Computed values

Compound & System & Method & Remark & Segregation energy to the free surface from an interstitial site in bulk copper, solute left where cleavage leaves it (negative if bound) [eV] \\
\hline
O in fcc Cu at the Σ = 11 symmetric tilt boundary, GB plane (332), rotation axis [1-10] & areal solute density 1/1.20 nm⁻² & r2SCAN & not checked against measurements & -1.86 \\